wurtzite AlN in P63mc, Li on Al's site next to interstitial H, charge +1, spin 1, about Cs symmetry, nucleus: Al with 4 N at 1.86 to 1.94 Å and 1 Li at 2.54 Å, 1.94 Å from the atom with the most spin, mean of 2 alike; hybrid DFT (HSE06) (remark: the ground state is unsure; the isotropic part lacks core polarization); principal ²⁷Al hyperfine value (smallest in size): -10.0 MHz; principal ²⁷Al hyperfine value (middle in size): -12.8 MHz; principal ²⁷Al hyperfine value (largest in size): -13.1 MHz
alpha-Al2O3 in R-3c, F on O's site next to N on O's site, charge +1, spin 1/2, about C1 symmetry, nucleus: Al with 4 O at 1.78 to 1.94 Å and 1 N at 1.88 Å, 1.88 Å from the atom with the most spin; hybrid DFT (HSE06) (remark: the isotropic part lacks core polarization); principal ²⁷Al hyperfine value (smallest in size): -25.7 MHz; principal ²⁷Al hyperfine value (middle in size): -29.8 MHz; principal ²⁷Al hyperfine value (largest in size): -30.0 MHz